DFT results

When an In atom (bonded to 4 O; 3.44 Å from the defect) at an O vacancy holding two H (charge +2; as one H on metal and a hydroxyl; the missing O was bonded to 3 Ga; nearest metals Ga at 1.6 Å, Ga at 2.1 Å, Ga at 2.7 Å, Ga at 2.9 Å and In at 3.4 Å) in amorphous InGaZnO4 (cooled at 3 K/ps) is calculated with LAK on r2SCAN geometries (remark: such values missed their lab check, which had only other elements; a learned potential made the glass; includes a lasting rearrangement of the glass), the QCC C_Q for In-115 is -160 MHz.